Simulation summary

At the r2SCAN level, an interstitial H atom (H_i) in cadmium telluride (CdTe) (charge -1, C2v symmetry, local vibrational mode: the 3rd highest of 3, a bend or wag of H across its bonds to Cd and Cd) shows a harmonic vibrational wavenumber of 561 cm^-1, a harmonic vibrational frequency (64-site supercell, single k-point) of 565 cm^-1 and an ω_harm (defect H → D) of 398 cm^-1. At the r2SCAN level, a B-for-Si substitution adjacent to an interstitial Li atom (B_Si–Li_i) in low quartz (SiO2) (charge 0, C1 but nearly C2 symmetry, local vibrational mode: the highest of 4, mostly of atoms other than the defect's B, in a phonon gap) (remark: its lab check passed, but had no case like this) shows a harmonic vibrational wavenumber of 1030 cm^-1.